Calculated properties

At the PBEsol on HSE06 geometries level, a Fe atom occupying a Ti lattice site in anatase titanium dioxide in I4_1/amd, no. 141 (charge -2, spin 2, about D2d symmetry, nucleus: Ti with 6 O at 1.87 to 2.02 Å, 3.02 Å from the atom with the most spin, mean of 4 alike) (remark: hardly checked against measurements for such a metal) shows an isotropic ⁴⁷Ti hyperfine coupling a of -0.65 MHz and an axial ⁴⁷Ti hyperfine coupling b (A∥ = a + 2b) of -0.26 MHz.